formula  space group  case  lab value  theory  remark  result
In2TeS4  #52  -  -  DFT-r2SCAN  -  electronic part of the relative permittivity at the r²SCAN level 5.07
Mn2Ge3O8  #12  -  -  DFT-r2SCAN  -  crystal density 5.45 g/cm³; signed distance to the hull of all other phases (positive above) 9 meV atom⁻¹; cohesive energy 5.01 eV/atom
Ca2InCl5  #14  -  -  r2SCAN+rVV10  -  crystal density 3.14 g/cm³; signed distance to the hull of all other phases (positive above) 3 meV atom⁻¹; cohesive energy 4.04 eV/atom
TiTa2Nb2  I4/mmm  (110) surface  -  DFT-r2SCAN  on (110), next to Nb and Ti  dissociation barrier of adsorbed NH3 (r2SCAN) 0.52 eV; DFT-r2SCAN transition-state energy for bond cleavage in NH3 -0.594 eV
ordered KTe0.5S1.5  #62  -  -  DFT-HSE06  -  calculated electronic band gap 3.05 eV
Ag2HgGeTeSe3  #1  -  -  r2SCAN+rVV10  -  enthalpy of formation -0.19 eV/atom
IO3  P-1  -  -  r2SCAN+D4  -  bulk modulus B 45 GPa
CaGe2Cl6  #14  -  -  r2SCAN+rVV10  -  bulk modulus B 14 GPa
Pt2InSb  #187  (10-10) facet  -  RPBE  -  DFT (RPBE) adsorption energy for H* -0.27 eV; RPBE adsorption energy of OH 0.23 eV; relative adsorption energy Ead(H) − Ead(OH) at the RPBE level -0.50 eV
Y2Mn3RuGe4  #115  -  -  DFT-r2SCAN  -  minimum anti-site pair energy 0.09 eV
TaFeGe  #62  -  -  r2SCAN+rVV10  -  max. atomic moment 2.48 μB; net magnetization 0.00 T; spin polarization ratio at the Fermi energy (absolute value) 0.00 %; min(E_non-FM) − EFM -47 meV per magnetic atom
TiPtZn2  #216  neutral V_Zn center  -  r2SCAN with the RPA's correction  -  Zn vacancy formation energy with RPA correction 0.58 eV
GaCrTeO6  #102  -  -  DFT-r2SCAN  -  bulk modulus B 219 GPa
Cu24P8OSe16S15  #1  -  -  r2SCANh  -  magnetic moment 0.00 μB per atom
spinel CdAl2S4  #227  -  density = 3.65 g/cm³ (spinel, phase made at high pressure)  DFT-r2SCAN  -  crystal density 3.58 g/cm³; signed distance to the hull of all other phases (positive above) 23 meV atom⁻¹; cohesive energy 4.01 eV/atom
ordered CdTe0.75Se0.25  #25  (010) facet  -  DFT-r2SCAN  -  surface energy σ 0.28 J m-2